compound; space group; case; functional; remark; step dipole moment per period (positive if it lowers the work function) [D]
CoSi2; -; open step along [11-2] on the (111) surface, fluorite structure, unreconstructed, terrace ending in a whole Si-Co-Si layer, one layer high, from the vicinal (153) surface with terraces 5.6 Å wide, lowest-energy edge termination in PBEsol at midway chemical potentials, whose least coordinated atom is Si with 5 neighbours, with 1 more Si atom per period than the crystal and its terraces would have; PBEsol; such dipoles came out smaller than the few measured ones; 0.259
RuAl; Pm-3m; ledge along [1-11] on the (110)-oriented surface, unreconstructed, monatomic step, from vicinal (4 3 -1), terrace width 8.5 Å; LDA on rescaled PBEsol geometries; such dipoles came out smaller than the few measured ones; 0.085
TiN; Fm-3m; ledge along [010] on the (100)-oriented surface, unreconstructed, monatomic step, from vicinal (501), terrace width 10.5 Å; RPBE on rescaled PBEsol geometries; "rough, as it depends on the slab's thickness; such dipoles came out smaller than the few measured ones"; -0.001
NiAl; Pm-3m; step along [011] on the Al-ended (100) surface, unreconstructed, one layer high, from the vicinal (5 -1 1) surface with terraces 10.1 Å wide, third lowest-energy edge termination in PBEsol at midway chemical potentials, whose least coordinated atom is Al with 4 neighbours, with 1 more Al atom per period than the crystal and its terraces would have; PBEsol; such dipoles came out smaller than the few measured ones; -0.195
Cu; Fm-3m; step along [010] on the (100) surface, unreconstructed, one layer high, from the vicinal (701) surface with terraces 12.5 Å wide; LDA on rescaled PBEsol geometries; such dipoles came out smaller than the few measured ones; 0.095
Ir; Fm-3m; step along [010] on the (100) surface, unreconstructed, one layer high, from the vicinal (301) surface with terraces 5.8 Å wide; RPBE on rescaled PBEsol geometries; such dipoles came out smaller than the few measured ones; 0.268
NiSi2; -; A-type step on the (111) surface, fluorite phase, stoichiometric step one trilayer high, modelled on the unreconstructed (113) vicinal surface with 5.5 Å wide terraces capped by a full Si–Ni–Si trilayer, edge termination favoured by PBEsol at midpoint chemical potentials, minimum coordination 5 at Si; r2SCAN+rVV10 on rescaled PBEsol geometries; such dipoles came out smaller than the few measured ones; -0.244